{"compound": "Zn4SeS3", "space_group": "P-43m", "system": "V_Zn", "method": "r2SCAN with HSE06 band edges", "remark": "further charges may be stable", "unpaired-electron count n_unp at a net charge of +2": 0.00, "unpaired-electron count n_unp at a net charge of -1": 1, "unpaired-electron count n_unp at a net charge of -2": 0.00}
{"compound": "Ag2Ga2Se3S(20-1)", "space_group": "C2", "system": "terminated by Ag over S, from the bulk band edges", "method": "r²SCAN", "electron affinity χ [eV]": 4.53}